Simulation summary

| Compound | Symmetry | System | Functional | Remark | Calculated VBM–CBM gap [eV] | lab value |
|---|---|---|---|---|---|---|
| Ti5Co2 | C2/c | at 5 GPa | PBEsol | - | 0.00 | - |
| rhombohedral Na2ZrSeO6 | #148 | under biaxial strain of -1% in the (0001) plane | HSE06 | - | 3.89 | - |
| tetragonal YFe2Ge2 | #139 | - | r2SCAN+rVV10 | - | 0.00 | band gap 0 eV (ThCr2Si2 type, a metal, no gap) |
| CoFe7B4 | Amm2 | at 9 GPa | PBEsol | - | 0.00 | - |
| InAl3P3As | P3m1 | - | LDA | - | 1.29 | - |
| Cl | Pbca | at 2 GPa | r2SCAN-L | - | 2.34 | - |
| orthorhombic AgCu2GaS4 | #31 | -2% [001] uniaxial strain | BLYP | - | 0.00 | - |
| tetragonal Sc5PdIn4 | #123 | lattice parameters set to Sc5PdGe4 values | HISS | - | 0.00 | - |
| monoclinic ZrSnPtTe6 | #8 | lattice parameters set to TiSnPtTe6 values | HSE06 | - | 0.53 | - |
| monoclinic MnCo2Pt5Ni2 | #10 | - | HSE06 | doubtful: the cell isn't fully relaxed | 0.00 | - |
| trigonal Ga5Al3Se5S3 | #156 | -0.75% [1-100] uniaxial strain | rev-vdW-DF2 | - | 1.02 | - |
| monoclinic FePdSe4 | #14 | - | r2SCAN | - | 0.00 | - |
| rhombohedral MoPt2Al4 | #166 | lattice parameters set to CrPt2Al4 values | mBEEF | - | 0.00 | - |
| monoclinic In2Al3N5 | #12 | - | evGW@r2SCAN | - | 3.33 | - |
| tetragonal NpRh2Ge2 | #139 | +1.5% [001] uniaxial strain | r2SCAN | - | 0.00 | - |
| In4B3P6Sb | R3m | - | HSE06 | - | 0.16 | - |